Calculated properties

Crystal & Symmetry & Case & Theory & Result \\
\hline
WTiC₂ (tungsten titanium carbide) & P6̄m2 & keeping the WMoC₂ lattice & DFT-PBEsol & product of resistivity and electron mean free path in the ab plane 9.639 10⁻¹⁶ Ω m²; ρλ along the c-axis 10.66 10⁻¹⁶ Ω m² \\
WMoCSi & P3m1 & - & AM05 & product of resistivity and electron mean free path in the ab plane 18.35 10⁻¹⁶ Ω m²; ρλ along the c-axis 11.29 10⁻¹⁶ Ω m² \\
nickel monoaluminide (NiAl) & P6̄m2 & - & DFT-PBEsol & product of resistivity and electron mean free path in the ab plane 14.21 10⁻¹⁶ Ω m²; ρλ along the c-axis 6.362 10⁻¹⁶ Ω m² \\
yttrium hypocarbide (Y₂C) & R3̄m & [0001] axis strained by +3%, remaining dimensions unchanged & DFT-PBEsol & product of resistivity and electron mean free path in the ab plane 14.13 10⁻¹⁶ Ω m²; ρλ along the c-axis 38.20 10⁻¹⁶ Ω m²; E_strained − E_unstrained 5.841 meV per atom; stress along the uniaxial loading direction (positive for tension) 2.686 GPa \\
TaRuNiAl intermetallic & P4mm & - & SCAN & product of resistivity and electron mean free path in the ab plane 8.544 10⁻¹⁶ Ω m²; ρλ along the c-axis 10.49 10⁻¹⁶ Ω m² \\
MoP & P-6m2 & - & DFT-PBEsol & product of resistivity and electron mean free path in the ab plane 12.45 10⁻¹⁶ Ω m²; ρλ along the c-axis 8.903 10⁻¹⁶ Ω m² \\
rock-salt YSe & Fm-3m & -2% biaxial strain in the (001) plane & DFT-PBEsol & product of resistivity and electron mean free path in the ab plane 9.998 10⁻¹⁶ Ω m²; ρλ along the c-axis 10.49 10⁻¹⁶ Ω m²; E_strained − E_unstrained 15.18 meV per atom; mean in-plane stress σ∥ (positive = tensile) -5.537 GPa \\
ZrWN & P3m1 & - & DFT-PBE & product of resistivity and electron mean free path in the ab plane 13.84 10⁻¹⁶ Ω m²; ρλ along the c-axis 12.61 10⁻¹⁶ Ω m² \\
VNbCN & R3m & keeping the TiNbCN lattice & DFT-r2SCAN & product of resistivity and electron mean free path in the ab plane 8.125 10⁻¹⁶ Ω m²; ρλ along the c-axis 20.06 10⁻¹⁶ Ω m² \\
AlB2-type yttrium diboride & - & biaxial ε∥ = -1.2%, (0001) plane & DFT-PBE & product of resistivity and electron mean free path in the ab plane 9.968 10⁻¹⁶ Ω m²; ρλ along the c-axis 14.05 10⁻¹⁶ Ω m²; E_strained − E_unstrained 4.334 meV per atom; mean in-plane stress σ∥ (positive = tensile) -4.746 GPa \\
TiRu₃Al₂ intermetallic & P3̄m1 & - & DFT-PBEsol & product of resistivity and electron mean free path in the ab plane 10.30 10⁻¹⁶ Ω m²; ρλ along the c-axis 11.27 10⁻¹⁶ Ω m²; Poisson's ratio (Hill) 0.287; polycrystalline longitudinal elastic wave velocity vl 6.725 km/s; S-wave velocity of the polycrystalline material 3.679 km/s; Debye temperature ΘD from the average sound velocity 512.9 K \\
NiAs-type SnCu & P6₃/mmc & biaxial ε∥ = -1.2%, (0001) plane & DFT-r2SCAN & product of resistivity and electron mean free path in the ab plane 8.614 10⁻¹⁶ Ω m²; ρλ along the c-axis 10.67 10⁻¹⁶ Ω m²; E_strained − E_unstrained 3.446 meV per atom; mean in-plane stress σ∥ (positive = tensile) -2.357 GPa \\
Nb₂ZrCN₂ & P3m1 & - & DFT-PBEsol & product of resistivity and electron mean free path in the ab plane 6.914 10⁻¹⁶ Ω m²; ρλ along the c-axis 7.594 10⁻¹⁶ Ω m²; Poisson's ratio (Hill) 0.265; polycrystalline longitudinal elastic wave velocity vl 8.168 km/s; S-wave velocity of the polycrystalline material 4.620 km/s; Debye temperature ΘD from the average sound velocity 685.1 K \\
Ru₂GeSi & P4/mmm & - & DFT-PBE & product of resistivity and electron mean free path in the ab plane 14.06 10⁻¹⁶ Ω m²; ρλ along the c-axis 18.11 10⁻¹⁶ Ω m² \\
α-titanium & - & - & DFT-r2SCAN & product of resistivity and electron mean free path in the ab plane 13.07 10⁻¹⁶ Ω m²; ρλ along the c-axis 10.47 10⁻¹⁶ Ω m² \\
WGeSi & I4mm & - & DFT-PBE & product of resistivity and electron mean free path in the ab plane 49.83 10⁻¹⁶ Ω m²; ρλ along the c-axis 34.86 10⁻¹⁶ Ω m² \\
hexagonal close-packed elemental magnesium & - & biaxial ε∥ = +1.5%, (0001) plane & PBE+D3 & product of resistivity and electron mean free path in the ab plane 9.714 10⁻¹⁶ Ω m²; ρλ along the c-axis 9.241 10⁻¹⁶ Ω m²; mean in-plane stress σ∥ (positive = tensile) 1.200 GPa \\
zirconium diphosphide (ZrP₂) & P6/mmm & - & DFT-PBEsol & product of resistivity and electron mean free path in the ab plane 5.873 10⁻¹⁶ Ω m²; ρλ along the c-axis 8.888 10⁻¹⁶ Ω m² \\
PdS & P63/mmc & - & DFT-r2SCAN & product of resistivity and electron mean free path in the ab plane 20.57 10⁻¹⁶ Ω m²; ρλ along the c-axis 8.513 10⁻¹⁶ Ω m² \\
AlTiCN & R3m & - & DFT-PBEsol & product of resistivity and electron mean free path in the ab plane 76.28 10⁻¹⁶ Ω m²; ρλ along the c-axis 49.84 10⁻¹⁶ Ω m²; Poisson's ratio (Hill) 0.228; polycrystalline longitudinal elastic wave velocity vl 10.23 km/s; S-wave velocity of the polycrystalline material 6.073 km/s; Debye temperature ΘD from the average sound velocity 951.1 K \\
Hf₂VCN₂ & P3m1 & - & DFT-r2SCAN & product of resistivity and electron mean free path in the ab plane 10.09 10⁻¹⁶ Ω m²; ρλ along the c-axis 32.19 10⁻¹⁶ Ω m²; Poisson's ratio (Hill) 0.221; polycrystalline longitudinal elastic wave velocity vl 6.540 km/s; S-wave velocity of the polycrystalline material 3.915 km/s; Debye temperature ΘD from the average sound velocity 581.2 K \\
rock-salt lanthanum monosulphide & Fm3̄m & biaxial ε∥ = +1%, (001) plane & DFT-r2SCAN & product of resistivity and electron mean free path in the ab plane 11.68 10⁻¹⁶ Ω m²; ρλ along the c-axis 11.04 10⁻¹⁶ Ω m²; E_strained − E_unstrained 3.463 meV per atom; mean in-plane stress σ∥ (positive = tensile) 2.094 GPa \\
δ1-molybdenum mononitride & - & - & DFT-r2SCAN & product of resistivity and electron mean free path in the ab plane 6.151 10⁻¹⁶ Ω m²; ρλ along the c-axis 4.610 10⁻¹⁶ Ω m² \\
rock-salt scandium monosulphide & Fm3̄m & biaxial ε∥ = +3%, (111) plane & RPBE & product of resistivity and electron mean free path in the ab plane 9.407 10⁻¹⁶ Ω m²; ρλ along the c-axis 9.446 10⁻¹⁶ Ω m²; E_strained − E_unstrained 13.08 meV per atom; mean in-plane stress σ∥ (positive = tensile) 3.840 GPa \\